Ti solute atom at the Σ9 (114) symmetric tilt grain boundary about the [1-10] axis in body-centred cubic W, W substitutional site, 2.7 Å off the boundary plane, 1 solute/0.85 nm² by r2SCAN (remark: this method missed its lab check) → E_seg relative to a substitutional site in bulk W (negative if bound) 0.13 eV